First-principles data

crystal  symmetry  case  functional  remark  base-10 logarithm of the number of vacancies per host atom needed to bind half of the nitrogen atoms at 100 °C  base-10 logarithm of the number of vacancies per host atom needed to bind half of the nitrogen atoms at 400 °C  base-10 logarithm of the number of vacancies per host atom needed to bind half of the nitrogen atoms at 800 °C
Ta2AlC  No. 194  one N atom captured by the C monovacancy  PBEsol on rescaled r²SCAN geometries  not checked against measurements  -18.9  -10.8  -7.0